DFT (r2SCAN) predicts that Cd2 Hg1 Mg2 S4 Se1 in Imm2, #44 (remark: doubtful: the cell and its end members may not have kept one structure) has an energy of mixing from Cd3Mg2S4Se and Hg3Mg2S4Se in the Imm2 structure of 0.747 meV/atom.